First-principles data

PET-MAD-S 1.6 (machine-learned potential) gives NbAlC (P4/nmm) (remark: doubtful: the cell is unstable against strain in DFT) a bulk modulus of 190 GPa. GGA-PBEsol predicts that Hg3Zn4S7 (I-4m2) has a bulk modulus of 70 GPa. PET-MAD-S 1.6 (machine-learned potential) gives TaPdGeSi (Pmn21) a bulk modulus of 138 GPa. GGA-PBEsol predicts that Y3GaN (Pm-3m) has a bulk modulus of 96 GPa. r²SCAN gives Ba4Si3GeO12 (P1) a bulk modulus of 60 GPa. r²SCAN gives Hf3C2N (P-3m1) a bulk modulus of 256 GPa. rVV10 predicts that MoVS3Te (P3m1) has a bulk modulus of 50 GPa. PET-OMAD-S (machine-learned potential) gives CuAgZnGeS4 (I-4) a bulk modulus of 75 GPa. HSE06 gives WCo3In2 (P4/mmm) a bulk modulus of 179 GPa. MACE-MPA-0 (machine-learned potential) predicts that Ti2AlAg (P4/mmm) has a bulk modulus of 116 GPa. PET-OMat-S (machine-learned potential) gives In5P2AsNSb (Cm) a bulk modulus of 55 GPa. GGA-PBEsol predicts that TaMo5 (P-3m1) has a bulk modulus of 268 GPa. SevenNet-0 (machine-learned potential) predicts that CdZrPbO5 (P-1) has a bulk modulus of 123 GPa. GGA-PBEsol gives MnMo4 (R-3m) (remark: not the ground state) a bulk modulus of 218 GPa. GGA-PBEsol predicts that InGa5BSb7 (R3m) has a bulk modulus of 53 GPa. GGA-PBEsol gives ZrCu2Si2 (I4/mmm) a bulk modulus of 158 GPa. PET-OMat-S+D3(BJ) (machine-learned potential) predicts that Ga2In2Te5Se (Cm) has a bulk modulus of 29 GPa. PET-OMat-S (machine-learned potential) predicts that ZrHfNiSi3 (Amm2) has a bulk modulus of 121 GPa. PET-OMat-S (machine-learned potential) predicts that Ag9Li (P4/mmm) has a bulk modulus of 71 GPa. rVV10 predicts that Ta2WZrSe8 (P3m1) has a bulk modulus of 45 GPa. PET-OMat-S (machine-learned potential) predicts that ZrInSb2 (Amm2) has a bulk modulus of 68 GPa. PET-OMAD-S (machine-learned potential) predicts that cubic perovskite cesium magnesium trichloride has a bulk modulus of 35 GPa. PET-MAD-S 1.6 (machine-learned potential) gives K2HSI (P21/m) a bulk modulus of 14 GPa. PET-OMat-S (machine-learned potential) predicts that AgGaGeSe4 (I-4) has a bulk modulus of 30 GPa. GGA-PBEsol predicts that Pb2Cd2S3Se (R-3m) has a bulk modulus of 68 GPa. MACE-MPA-0 (machine-learned potential) gives ZnTiTa (P4/nmm) a bulk modulus of 108 GPa. HSE06 predicts that Ti3TaGe2 (P-3m1) has a bulk modulus of 159 GPa. PET-OMat-S (machine-learned potential) predicts that BaSrAu4Ag2Zn4 (C2/m) has a bulk modulus of 59 GPa. GGA-PBEsol predicts that FeIrSi2 (P4/mmm) has a bulk modulus of 260 GPa. LDA gives In2SnF4 (I4/mmm) a bulk modulus of 41 GPa. PET-OMAD-S+D3(BJ) (machine-learned potential) predicts that CsMgAgTe2 (I-4m2) has a bulk modulus of 29 GPa. SevenNet-0 (machine-learned potential) gives HfPtAl (P63/mmc) a bulk modulus of 158 GPa.